Simulation summary

Crystal & Symmetry & System & Functional & Result & measured \\
\hline
TiZrHf$_{2}$O$_{8}$ & Pmm2 & P = 5 GPa & PBE & a-axis lattice constant 3.531 Å; length of lattice vector b 3.533 Å; unit-cell parameter c 10.32 Å; ρ$_{calc}$ 8.045 g cm⁻³; average nearest-neighbor distance 2.025 Å; smallest first-neighbour distance of titanium 1.986 Å & - \\
Pt$_{3}$SnSe$_{8}$ & C2/m & under biaxial strain of +1% in the (100) plane & PBE+D3(BJ) & a-axis lattice constant 20.97 Å; length of lattice vector b 3.838 Å; unit-cell parameter c 6.641 Å; ρ$_{calc}$ 8.740 g cm⁻³; average nearest-neighbor distance 2.555 Å; smallest first-neighbour distance of selenium 2.535 Å & - \\
AlGaSb$_{2}$ & P-4m2 & - & PBE & a-axis lattice constant 4.404 Å; unit-cell parameter c 6.215 Å; ρ$_{calc}$ 4.687 g cm⁻³; average nearest-neighbor distance 2.695 Å & - \\
Al$_{2}$RhIr & P4/mmm & under biaxial strain of -1% in the (001) plane & r2SCAN & a-axis lattice constant 2.954 Å; unit-cell parameter c 6.039 Å; ρ$_{calc}$ 11.00 g cm⁻³; average nearest-neighbor distance 2.573 Å; smallest first-neighbour distance of iridium 2.588 Å; distance from Ir to its farthest first-shell neighbor 2.588 Å & - \\
SnZrBa$_{2}$O$_{6}$ & P4/mmm & P = 8 GPa, initial space group P4/mmm & PBEsol & a-axis lattice constant 5.767 Å; unit-cell parameter c 4.106 Å; ρ$_{calc}$ 7.060 g cm⁻³; average nearest-neighbor distance 2.206 Å; closest interatomic contact involving tin 2.029 Å & - \\
CoAuSn8 & C222 & - & PBEsol & a-axis lattice constant 6.408 Å; length of lattice vector b 11.31 Å; unit-cell parameter c 6.390 Å; ρ$_{calc}$ 8.642 g cm⁻³; average nearest-neighbor distance 2.686 Å; smallest first-neighbour distance of tin 2.661 Å & - \\
MoNbO$_{4}$ & - & isolated sheet & PBEsol & a-axis lattice constant 2.871 Å; length of lattice vector b 4.981 Å; average nearest-neighbor distance 2.026 Å; vertical distance between the top and bottom atoms 2.372 Å; smallest first-neighbour distance of niobium 2.042 Å; distance from Nb to its farthest first-shell neighbor 2.068 Å & - \\
SnHfS$_{2}$Se$_{2}$ & - & isolated sheet, uniaxial strain ε$_{yy}$ = -3%, y in-plane and ⊥ shortest lattice vector & PBE & a-axis lattice constant 3.762 Å; length of lattice vector b 6.409 Å; average nearest-neighbor distance 2.590 Å; vertical distance between the top and bottom atoms 3.139 Å; smallest first-neighbour distance of sulfur 2.507 Å; distance from S to its farthest first-shell neighbor 2.707 Å & - \\
CrNbS4 & Cmmm & spins ferromagnetic & PBEsol & a-axis lattice constant 8.030 Å; length of lattice vector b 8.150 Å; unit-cell parameter c 3.357 Å; ρ$_{calc}$ 4.129 g cm⁻³; average nearest-neighbor distance 2.328 Å & - \\
Sb$_{4}$OSe$_{4}$Te & Cm & - & PBE+D3(BJ) & a-axis lattice constant 19.73 Å; length of lattice vector b 3.968 Å; unit-cell parameter c 6.807 Å; ρ$_{calc}$ 5.957 g cm⁻³; average nearest-neighbor distance 2.639 Å; conventional-cell β 97.98 deg & - \\
NbNaO$_{3}$ & R3m & under biaxial strain of +2.4% in the (0001) plane & r2SCAN & a-axis lattice constant 5.715 Å; unit-cell parameter c 6.776 Å; ρ$_{calc}$ 4.259 g cm⁻³ & unstrained NbNaO3 (lueshite, Pbcm): density = 4.44 g/cm³ \\
Ni$_{6}$GeSi & P4/mmm & under biaxial strain of -3.6% in the (001) plane & PBEsol & a-axis lattice constant 3.368 Å; unit-cell parameter c 7.246 Å; ρ$_{calc}$ 9.149 g cm⁻³; average nearest-neighbor distance 2.382 Å; smallest first-neighbour distance of germanium 2.382 Å; distance from Ge to its farthest first-shell neighbor 2.506 Å & - \\